Computed values

Ti2P in I4/mmm was studied in r2SCAN, where its CIE 1976 lightness equals 77, its a* equals 5, its color parameter b* equals 8 and its CIELAB chroma equals 9.